1. In5Ga2P5As2 in Imm2, No. 44, Te-on-As substitution (TeAs) (next to 4 In), 1 in 4: r2SCAN substitution energy 1.1 eV
2. La2PdAu3Ge4 in P4mm, Pt substituting for Au (5-fold site), 1 in 12: PET-MAD-S 1.6 (machine-learned potential) substitution energy -1.2 eV
3. CaMo6S8 in R-3, Te substituting for S (next to 1 Ca and 3 Mo), 1 in 16: r²SCAN+D3(BJ) substitution energy 1.9 eV
4. Zr5ZnSn3 in P63/mcm, No. 193, Al-on-Zn substitution (AlZn), 1 in 4: HSE06 substitution energy -0.4 eV
5. Sc2GaAlN4 in Pm, No. 6, Cd-on-Ga substitution (CdGa), 1 in 4: MACE-MPA-0+D3(BJ) (machine-learned potential) substitution energy 2.6 eV
6. Cd2HgO3 in R-3m, No. 166, Bi-on-Cd substitution (BiCd), 1 in 8: N12 substitution energy -0.1 eV
7. InAlP2 in Cm, No. 8, As-on-P substitution (AsP) (site 1 of 6), 1 in 18: r2SCAN substitution energy 0.1 eV
8. K2Mg3SiP4 in C2, No. 5, Cu-on-Mg substitution (CuMg) (site 1 of 3), 1 in 9: LDA (remark: doubtful: it includes the strain energy of another functional's geometry) substitution energy 1.4 eV
9. CaPdSi in P21/c, No. 14, In-on-Pd substitution (InPd), 1 in 8: r2SCAN substitution energy 1.6 eV
10. Ru2Al3 in I4/mmm, No. 139, Bi-on-Ru substitution (BiRu), 1 in 10: HSE06 substitution energy 4.8 eV
11. ScS in P63/mmc, No. 194, Y-on-Sc substitution (YSc), 1 in 18: optB88-vdW (remark: doubtful: it includes the strain energy of another functional's geometry) substitution energy 0.1 eV
12. L12 Fe3Ga in Pm-3m, No. 221, Bi-on-Ga substitution (BiGa), 1 in 8: r2SCAN substitution energy 2.5 eV
13. FePdNi2N in P4/mmm, No. 123, C-on-N substitution (CN), 1 in 6: PBEsol substitution energy 1.0 eV
14. α-FeSi2, Os-on-Fe substitution (OsFe), 1 in 8: LDA substitution energy 1.2 eV
15. HfZr2Ti3N6 in P2/m, No. 10, C-on-N substitution (CN) (next to 4 Ti and 2 Zr), 1 in 12: rev-vdW-DF2 (remark: doubtful: it includes the strain energy of another functional's geometry) substitution energy 1.7 eV
16. IrB in Cmcm, No. 63, Cu-on-Ir substitution (CuIr), 1 in 16: LDA (remark: doubtful: it includes the strain energy of another functional's geometry) substitution energy 2.6 eV
17. 1T-HfTe2 in P-3m1, Ta substituting for Hf, 1 in 9: r²SCAN+D3(BJ) substitution energy 2.1 eV
18. WMoCu2Al8 in P312, No. 149, Zn-on-Al substitution (ZnAl) (next to 6 Al, 3 Cu and 3 W), 1 in 24: vdW-DF3-opt1 (remark: doubtful: it includes the strain energy of another functional's geometry) substitution energy 0.4 eV
19. NaFeSO4F in P-1, No. 2, N-on-O substitution (NO) (site 4 of 4), 1 in 16: r²SCAN+rVV10 substitution energy 3.1 eV
20. Pd12In3Sn in P4/mmm, No. 123, Hg-on-In substitution (HgIn) (site 1 of 2), 1 in 6: r2SCAN substitution energy 1.3 eV
21. Ag2CdSnTe4 in I-42m, No. 121, I-on-Te substitution (ITe), 1 in 16: HSE06 (remark: doubtful: it includes the strain energy of another functional's geometry) substitution energy 0.4 eV
22. RuCo2CuAl4 in P4/mmm, No. 123, Ni-on-Co substitution (NiCo) (site 1 of 2), 1 in 8: MACE-MPA-0 (machine-learned potential) substitution energy -0.2 eV
23. rhombohedral BaBiO3, Zr-on-Bi substitution (ZrBi) (site 1 of 2), 1 in 8: r²SCAN+SOC (remark: doubtful: it includes the strain energy of another functional's geometry) substitution energy -8.0 eV
24. Ga7N2P3As2 in P1, No. 1, S-on-N substitution (SN) (site 2 of 2), 1 in 4: optPBE-vdW (remark: doubtful) substitution energy -0.8 eV
25. Ca2TiRh4As3 in P-4m2, No. 115, Sb-on-As substitution (SbAs) (4-fold site), 1 in 9: PBEsol substitution energy 0.4 eV
26. CdHgTe2 in P3m1, No. 156, Cu-on-Cd substitution (CuCd) (site 3 of 3), 1 in 9: PET-OMAD-S+D3(BJ) (machine-learned potential) substitution energy 1.0 eV
27. Al6Ge5 in R-3c, Sn substituting for Al, 1 in 24: PBEsol+D3(BJ) (remark: doubtful: it includes the strain energy of another functional's geometry) substitution energy 0.6 eV
28. corundum-type In2O3 in R-3c, No. 167, Sc-on-In substitution (ScIn), 1 in 16: PET-OMat-S (machine-learned potential) substitution energy -4.7 eV
29. Tl2Cu2ZrS4 in P-1, Sb substituting for S (3-fold site), 1 in 12: PBEsol substitution energy 2.4 eV
30. BaSr2Sc2O6 in I4/mmm, Ca substituting for Sr, 1 in 6: PBEsol substitution energy 0.2 eV
31. AgCuInGaSe4 in I-4, No. 82, Cd-on-Cu substitution (CdCu), 1 in 4: PBEsol+D3(BJ) (remark: doubtful: it includes the strain energy of another functional's geometry) substitution energy 0.0 eV
32. VMn3Te8, Ga-on-Mn substitution (Ga_Mn) in a sheet, 1 in 9: r²SCAN+rVV10 (remark: doubtful: it includes the strain energy of another functional's geometry) substitution energy 1.0 eV